{"compound": "Sc₃PtAu₂In₃", "space_group": "P31m, no. 157", "system": "Ni incorporated on the Au sublattice, sublattice concentration 1/6", "method": "MACE-MPA-0 (machine-learned potential)", "substitution energy [eV]": 0.73}
{"compound": "SrTaF₇", "space_group": "P2₁/m, no. 11", "system": "(010) face, 3.6 Å thick film", "method": "PBEsol", "electron affinity (EA) [eV]": 2.73}
{"compound": "HgZn₂Te₃", "space_group": "Cm, no. 8", "method": "DSH", "calculated largest gap near E_F [eV]": 1.615, "calculated E_LUMO − E_HOMO [eV]": 1.615}
{"compound": "NaHSe", "space_group": "Ama2, no. 40", "system": "neutral Na vacancy defect, 24-atom cell, chemical potentials of the pure elements", "method": "LDA", "remark": "doubtful: it includes the strain energy of another functional's geometry", "ΔE_f [eV]": 3.53}
{"compound": "RhPtGe₂", "space_group": "Pmn2₁, no. 31", "system": "(100) face, 9.1 Å thick film", "method": "HSE06", "calculated energy gap [eV]": 0.00}
{"compound": "Ni₂CuAl₃", "space_group": "P2₁/m, no. 11", "system": "neutral Cu antisite on the Ni site (site 2 of 2), 24-atom simulation cell", "method": "vdW-DF2", "density of states within about 0.4 eV of the Fermi energy [states/eV per atom]": 0.265}
{"compound": "K₅H₃F₂", "space_group": "C2/m, no. 12", "system": "(010) face, 3.8 Å thick film", "method": "PBEsol", "ionization potential (IP) [eV]": 3.40}
{"compound": "La₂Au₄Ag₃", "space_group": "Fmmm, no. 69", "system": "(001) face, 21.7 Å thick film", "method": "BEEF-vdW", "remark": "doubtful: it includes the strain energy of another functional's geometry", "surface energy per unit area [J/m²]": 0.80}